Computed values

Q: What does LDA give for AgSe2Y (11-20) [P-3m1, no. 164] (4.0 Å film) (remark: doubtful: it includes the strain energy of another functional's geometry)?
A: The γ_surf is 0.51 J m⁻².

Q: What does PBEsol give for ordered Cd0.5Zn0.5S0.375Se0.625 [P3m1, no. 156]?
A: The polycrystalline shear modulus in the Voigt-Reuss-Hill approximation is 20.44 GPa, the modulus of elasticity (Hill average) is 55.11 GPa, the elastic constant C11 is 86.79 GPa and the elastic constant C12 is 46.84 GPa.

Task: estimate the r2SCAN+rVV10 result for Ca3CrN3 [Cmcm, no. 63].
Answer: calculated bandgap energy 0.00 eV

Q: What does HSE06+D3 give for a sheet of SSeZr [Pmn21, no. 31] (3 layers)?
A: The energy of cleavage is 0.25 J m⁻².